Computed values

1. FeSn(BO3)2 (space group P-1): r2SCAN+U maximum integrated spin magnetization within an atomic sphere 3.52 Bohr magnetons